crystal; system; functional; remark; result
clean (0001) facet of Ru; "reaction [C2H5O]* + Hf(NEtMe)4 → NEtMe* + [C2H5O]Hf(NEtMe)3 (Hf(NEtMe)4 = tetrakis(ethylmethylamido)hafnium) at a full inhibitor layer of ethanol (bound by EtOH → C2H5O* + ½ H2; 5.7 per nm²), 1.57 nm² periodic slab model"; optB88-vdW//r²SCAN+rVV10; "not checked against measurements; the separated products may be too high"; reaction energy (from the separated reactants to the separated products) 0.57 eV
the gas-phase reaction AlF2I → AlF2 + I; -; ωB97M(2)//PBE0-D3(BJ); not checked against measurements; reaction enthalpy at 298 K 331.8 kJ/mol
AlH₂(CH₃CH(CH₃)O) on the Al-termination of Al₃Ti(110); -; detailed balance with unit sticking on optB88-vdW//rev-vdW-DF2; the same calculation in rev-vdW-DF2 missed its lab check on binding energies; "log10 of the desorption rate constant in s⁻¹ (200 °C) -6.3; log10 of the desorption rate constant in s⁻¹ (300 °C) -2.1; log10 of the desorption rate constant in s⁻¹ (400 °C) 0.9"
clean (110) facet of Mo; "reaction toluidine → C7H8N* + H* (by C-H scission; toluidine = p-toluidine), 1.12 nm² periodic slab model"; RPBE//r²SCAN+rVV10; r2SCAN+rVV10 missed its lab check on barriers; "activation barrier (from the adsorbed state) 0.68 eV; transition-state energy (relative to the separated reactants) -0.49 eV"